Formula, Symmetry, Case, Theory, Remark, Result, lab value
GeSi4C, Imm2, "(010) surface, 7.3 Å film", DFT (PBE), -, electron work function 4.74 eV, -
ScBN2, C2/m, "(100) surface, 10.1 Å film", BLYP, -, electron work function 4.53 eV, -
purple gold (AuAl2), -, "neutral vacancy on the Al sublattice, 24-atom supercell", DFT (r2SCAN), -, D(E) averaged from about 0.4 eV below to about 0.4 eV above EF 0.334 states/eV per atom, -
CoNi, "R-3m, rhombohedral", "(10-10)-oriented surface, thickness t = 4.9 Å", DFT (PBEsol), -, net spin moment 1.27 μB/atom, -
InGaAlAs3, "Imm2, orthorhombic", -, PBE+D3, -, calculated band gap 0.27 eV, -
RuRhO4, P21/c, "(001) surface, 5.1 Å film", DFT (PBE), -, D(E) averaged from about 0.2 eV below to about 0.2 eV above EF 0.466 states/eV per atom, -
zincblende AlP, -, "(110)-oriented surface, thickness t = 3.9 Å", hybrid DFT (HSE06), -, calculated band gap 3.04 eV, bulk AlP (F-43m): band gap 2.45 eV (300 K)
HfTi4N5, "Immm, orthorhombic", "(001)-oriented surface, thickness t = 22.7 Å", DFT (PBEsol), -, D(E) averaged from about 0.2 eV below to about 0.2 eV above EF 0.424 states/eV per atom, -
Tl2WCl6, "Fm-3m, cubic", "(111)-oriented surface, thickness t = 5.8 Å", r2SCAN+SOC, -, electron work function 4.65 eV, -
BN, "P-6m2, hexagonal", "sheet, 5-layer", DFT (PBE), doubtful, conduction-band effective mass 0.52 m₀, -
Cu3Sn, "P63/mmc, hexagonal", "neutral interstitial H atom, 24-atom supercell", DFT (r2SCAN), -, maximum change in position of a host atom 0.131 Å, -
Ni2GeSi, "Pmc21, orthorhombic", "(010)-oriented surface, thickness t = 11.5 Å", DFT (PBE), -, mean nearest-neighbour distance 2.305 Å; distance between the top and bottom atomic planes of the slab 9.990 Å; minimum interatomic distance 2.232 Å, -
zincblende GaN, -, "(110)-oriented surface, thickness t = 7.9 Å", PET-OMat-S (machine-learned potential), -, E_surf 1.75 J/m², -
ZrVNi4, "C2/m, monoclinic", "(100)-oriented surface, thickness t = 7.8 Å", DFT (PBEsol), -, D(E) averaged from about 0.2 eV below to about 0.2 eV above EF 0.962 states/eV per atom, -
Li4SO3, P3m1, -, DFT (PBEsol), doubtful: the cell and its end members may not have kept one structure, excess enthalpy over a mechanical mixture of P63/mmc LiO and P63/mmc LiS 84.31 meV/atom, -
Fe3Co2Ir2In, "Pmmm, orthorhombic", -, DFT (PBEsol), -, D(E) averaged from about 0.4 eV below to about 0.4 eV above EF 0.782 states/eV per atom; spin polarisation near the Fermi level -48.20 %; highest spin magnetic moment among all atomic sites 2.901 μ_B; excess enthalpy over a mechanical mixture of Pmmm Fe3Ir4In and Pmmm Fe3Co4In -7.689 meV/atom, -